Simulation summary

With PBEsol+U, we obtain for SnBa2OS3 [No. 71] a minimum optical phonon frequency ω_min at the Γ point (imaginary modes negative) of -68.37 1/cm.

Calculations on RuMo2W3 [No. 123] with DFT (PBEsol) yield a minimum optical phonon frequency ω_min at the Γ point (imaginary modes negative) of 94.25 1/cm.

With r2SCAN meta-GGA, we obtain for SrZrO3 [Pnma] a minimum optical phonon frequency ω_min at the Γ point (imaginary modes negative) of 95.35 1/cm, an average high-frequency dielectric constant of 4.246 and a zero-frequency electronic refractive index (directional average) of 2.061.

With r2SCAN meta-GGA, we obtain for Sn2Pb3Si3 [Cmm2] (+0.5% biaxial strain in the (001) plane) a minimum optical phonon frequency ω_min at the Γ point (imaginary modes negative) of 17.39 1/cm.

Calculations on Zn4Cd2S3Se3 [No. 156] ((10-10) biaxial strain, ε_∥ = +1%, ε_⊥ = 0) with Stillinger-Weber (force field) yield a minimum optical phonon frequency ω_min at the Γ point (imaginary modes negative) of 41.01 1/cm.

Calculations on TlK2CsCl4 [No. 10] with DFT (PBEsol) yield a minimum optical phonon frequency ω_min at the Γ point (imaginary modes negative) of 31.68 1/cm, an average high-frequency dielectric constant of 2.842 and a zero-frequency electronic refractive index (directional average) of 1.686.

Calculations on Pb2NbO4 [I4/mmm] with MACE-MPA-0 (machine-learned potential) yield a minimum optical phonon frequency ω_min at the Γ point (imaginary modes negative) of -111.0 1/cm.

Calculations on VTiC [No. 8] with DFT (PBEsol) yield a minimum optical phonon frequency ω_min at the Γ point (imaginary modes negative) of 150.1 1/cm, a λ_ep of 0.557 and an electron mean free path at 300 K of 1.810 nm.